{"compound": "InScB2N4", "space_group": "P3m1", "method": "hybrid DFT (HSE06)", "ρ [g/cm^3]": 4.842, "average nearest-neighbor distance ⟨dNN⟩ [angstrom]": 1.732, "lattice constant a [angstrom]": 3.029, "lattice parameter c [angstrom]": 10.25, "Sc-site bond length averaged over the 4 nearest neighbours [angstrom]": 1.996}
{"compound": "AlTi4SiC2", "space_group": "P-6m2", "method": "DFT (r2SCAN)", "ρ [g/cm^3]": 4.205, "average nearest-neighbor distance ⟨dNN⟩ [angstrom]": 2.275, "lattice constant a [angstrom]": 3.051, "lattice parameter c [angstrom]": 13.25, "Al-site bond length averaged over the 12 nearest neighbours [angstrom]": 2.964}
{"compound": "Pd7Fe2", "space_group": "P-62m", "method": "DFT (r2SCAN)", "ρ [g/cm^3]": 10.86, "average nearest-neighbor distance ⟨dNN⟩ [angstrom]": 2.628, "lattice constant a [angstrom]": 7.455, "lattice parameter c [angstrom]": 2.721, "mean distance between the Pd site and its first-shell neighbors [angstrom]": 2.762}
{"compound": "Ru6Al", "space_group": "R-3", "method": "DFT (r2SCAN)", "ρ [g/cm^3]": 10.66, "average nearest-neighbor distance ⟨dNN⟩ [angstrom]": 2.550, "lattice constant a [angstrom]": 11.24, "lattice parameter c [angstrom]": 2.705, "Ru-site bond length averaged over the 14 nearest neighbours [angstrom]": 2.833}
{"compound": "VO", "space_group": "R-3m", "system": "started as C2/m", "method": "DFT (r2SCAN)", "ρ [g/cm^3]": 6.381, "average nearest-neighbor distance ⟨dNN⟩ [angstrom]": 2.097, "lattice constant a [angstrom]": 2.646, "smallest separation between any vanadium atom and another atom [angstrom]": 2.097, "observed": "VO (Fm-3m): density 5.5 g/cm³"}
{"compound": "NaLiSO4", "space_group": "I-4", "method": "DFT (PBEsol)", "ρ [g/cm^3]": 2.200, "average nearest-neighbor distance ⟨dNN⟩ [angstrom]": 1.674, "lattice constant a [angstrom]": 5.081, "lattice parameter c [angstrom]": 7.367, "Na-site bond length averaged over the 4 nearest neighbours [angstrom]": 2.329, "observed": "NaLiSO4 (hexagonal, P31c): density 2.54 g/cm³"}
{"compound": "GeF4", "space_group": "I-43m", "system": "at 1 GPa", "method": "HSE06+D3", "ρ [g/cm^3]": 3.297, "observed": "GeF4 (I-43m) at ambient pressure: density 3.148 g/cm³ (solid)"}
{"compound": "Cu2ZnSi2", "space_group": "C2/m", "method": "DFT (r2SCAN)", "ρ [g/cm^3]": 5.670, "average nearest-neighbor distance ⟨dNN⟩ [angstrom]": 2.395, "lattice constant a [angstrom]": 5.120, "unit-cell parameter b [angstrom]": 6.411, "lattice parameter c [angstrom]": 4.585, "conventional unit cell angle β [°]": 104.6}
{"compound": "Cr2Rh3", "space_group": "I4/mmm", "method": "DFT (PBEsol)", "ρ [g/cm^3]": 10.35, "average nearest-neighbor distance ⟨dNN⟩ [angstrom]": 2.501, "lattice constant a [angstrom]": 3.057, "lattice parameter c [angstrom]": 14.17, "Cr-site bond length averaged over the 14 nearest neighbours [angstrom]": 2.749}
{"compound": "Ga2NbO4", "space_group": "Imma", "method": "DFT (r2SCAN)", "ρ [g/cm^3]": 6.251, "average nearest-neighbor distance ⟨dNN⟩ [angstrom]": 1.977, "lattice constant a [angstrom]": 5.587, "unit-cell parameter b [angstrom]": 6.349, "lattice parameter c [angstrom]": 8.879, "Nb-site bond length averaged over the 6 nearest neighbours [angstrom]": 2.178}
{"compound": "AlAu2Li", "space_group": "Fm-3m", "method": "DFT (PBEsol)", "remark": "doubtful", "ρ [g/cm^3]": 11.73}
{"compound": "TiWSe3Te", "space_group": "P-3m1", "method": "r²SCAN+rVV10", "ρ [g/cm^3]": 7.245, "average nearest-neighbor distance ⟨dNN⟩ [angstrom]": 2.586, "lattice constant a [angstrom]": 3.454, "lattice parameter c [angstrom]": 26.45, "Ti-site bond length averaged over the 6 nearest neighbours [angstrom]": 2.563}
{"compound": "AgBaBr6", "space_group": "R-3m", "method": "DFT (r2SCAN)", "ρ [g/cm^3]": 4.755, "average nearest-neighbor distance ⟨dNN⟩ [angstrom]": 2.718, "lattice constant a [angstrom]": 10.39, "lattice parameter c [angstrom]": 8.123, "mean distance between the Br site and its first-shell neighbors [angstrom]": 2.632}
{"compound": "CuNi2Zr3", "space_group": "P4/mmm", "method": "DFT (r2SCAN)", "ρ [g/cm^3]": 7.581, "average nearest-neighbor distance ⟨dNN⟩ [angstrom]": 2.775, "lattice constant a [angstrom]": 3.234, "lattice parameter c [angstrom]": 9.519, "Ni-site bond length averaged over the 14 nearest neighbours [angstrom]": 2.956}
{"compound": "SnPt3S8", "space_group": "C2/m", "method": "r²SCAN+D3(BJ)", "ρ [g/cm^3]": 6.670, "average nearest-neighbor distance ⟨dNN⟩ [angstrom]": 2.403, "lattice constant a [angstrom]": 10.84, "unit-cell parameter b [angstrom]": 7.146, "lattice parameter c [angstrom]": 6.174, "conventional unit cell angle β [°]": 90.14}
{"compound": "Ni9CoFe2", "space_group": "P4/mmm", "method": "DFT (r2SCAN)", "ρ [g/cm^3]": 8.953, "average nearest-neighbor distance ⟨dNN⟩ [angstrom]": 2.476, "lattice constant a [angstrom]": 3.512, "lattice parameter c [angstrom]": 10.51, "Fe-site bond length averaged over the 12 nearest neighbours [angstrom]": 2.482}